First-principles data

* HfN on GaN with a 14-plane AlN interlayer (strain −1.8%, indium in plane no. 4 of the channel): DFT (PBEsol) (remark: planes in order from the GaN) average barrier height 1.33 eV, minimum nitride-plane buckling 0.58 Å, 2DEG depth 7.60 Å, subband spacing 1.07 eV